Computed values

r2SCAN-L predicts that Ru2Fe2Ti2ZrHf (P-4m2) has a density of states N(E) averaged over approximately EF ± 0.2 eV of 0.262 states/eV per atom. DFT-PBEsol predicts that Co7Fe (Pmmm) has a density of states N(E) averaged over approximately EF ± 0.2 eV of 1.045 states/eV per atom, a spin polarization near the Fermi level of -67.24 % and a highest spin magnetic moment among all atomic sites of 2.451 μ_B.